DFT results

Crystal	System	Functional	Remark	Energy relative to the polar Pca21 phase [meV per formula unit]
antipolar orthorhombic Hf0.5Zr0.5O2 (Pbca) with 6.25 cat.% La, 6.25 cat.% Gd and charge-compensating oxygen vacancies (3.12% of O sites)	σ = 0, single SQS configuration, Hf14Zr14La2Gd2O62	r²SCAN	not checked against measurements	0.9